{"compound": "clean (100) surface of silicon with p(2×2) ordering of buckled dimers", "system": "O atom (bonded to H and C) of intact adsorbed acetic acid, surface coverage 0.85 nm⁻²", "method": "r2SCAN ΔSCF on r2SCAN+rVV10 geometries", "remark": "not checked against measurements", "XPS chemical shift of O 1s vs. O bonded to H and C in the free AcOH molecule [eV]": -2.94, "initial-state part of the O 1s shift (relative to O bonded to H and C in gaseous AcOH) [eV]": -0.46, "final-state (screening) part of the O 1s shift (relative to O bonded to H and C in gaseous AcOH) [eV]": -2.48}
{"compound": "hydroxylated m-HfO₂(1̄11) with terminal and bridging OH coverages of 2.3 and 2.3 nm⁻²", "system": "O atom (bonded to H and O, and to Hf of the surface; donating an H bond to O) of intact adsorbed H2O2, surface coverage 0.76 nm⁻²", "method": "r2SCAN ΔSCF on r2SCAN+rVV10 geometries", "remark": "not checked against measurements; less sure, as electrons probably drifted into a level that the hole pulls down", "O 1s core-level shift (CLS) referenced to the O with H and O as bonded neighbors in isolated gas-phase H₂O₂ [eV]": -2.14, "final-state (screening) part of the O 1s shift (relative to O bonded to H and O in gaseous H2O2) [eV]": -2.40}